When LaNaO6Pb2 [I-42m, tetragonal] is calculated with r2SCAN, the heat of formation is -1.78 eV atom⁻¹.
When N2NbTa [P3m1, trigonal] is calculated with PBEsol, the heat of formation is -0.92 eV atom⁻¹.
When MnO6Sr2Ti [P4/mmm, tetragonal] is calculated with PBE (remark: not the ground state; doubtful: it includes the strain energy of another functional's geometry), the heat of formation is -2.80 eV atom⁻¹.
We ran PET-OMAD-S (machine-learned potential) on HfN2Zr [P4/mmm, tetragonal] and found that its heat of formation is -1.96 eV atom⁻¹.
We ran MACE-MPA-0 (machine-learned potential) on Pb6Te7Zn [R-3m, rhombohedral] and found that its heat of formation is -0.38 eV atom⁻¹.
We ran SevenNet-l3i5 (machine-learned potential) on SiGe [Pm] and found that its heat of formation is 0.00 eV atom⁻¹.
When BN (P63/mmc) is measured, the formation enthalpy is -252.5 kJ/mol, or -1.308 eV/atom (hexagonal, 298 K). When h-BN [P6_3/mmc, hexagonal] (initially P63/mmc) is calculated with PET-MAD-S 1.6 (machine-learned potential) (remark: doubtful: it includes the strain energy of another functional's geometry), the heat of formation is -1.40 eV atom⁻¹.
We ran PBE on HfO8Ti2Zr [I-4m2, tetragonal] and found that its heat of formation is -3.16 eV atom⁻¹.
We ran PBEsol on HfLa2O6Pb [R-3, rhombohedral] and found that its heat of formation is -3.02 eV atom⁻¹.
When C3HfN3Nb5 [Cm, monoclinic] is calculated with PET-OMAD-S (machine-learned potential), the heat of formation is -1.04 eV atom⁻¹.
We ran PBE on Eu2OSe [R-3m, rhombohedral] and found that its heat of formation is -2.30 eV atom⁻¹.
When Sc3In2N5 [R-3m] is calculated with PBEsol (remark: doubtful: it includes the strain energy of another functional's geometry), the heat of formation is -1.21 eV atom⁻¹.